| Formula | Space group | System | Theory | Result |
|---|---|---|---|---|
| double perovskite Ba₂LaIrO₆ | No. 148 | lattice fixed to that of Ba₂LaTaO₆ | DFT-PBEsol | electronic density of states near the Fermi level (within about 0.2 eV) 0.389 states/eV per atom |
| Mo2GeSi3 | P4mm | - | DFT-PBEsol | electronic density of states near the Fermi level (within about 0.2 eV) 0.101 states/eV per atom; Hill shear modulus 177.1 GPa; E_Hill 414.1 GPa; elastic constant C11 392.5 GPa; elastic constant C12 121.8 GPa; elastic constant C13 94.01 GPa |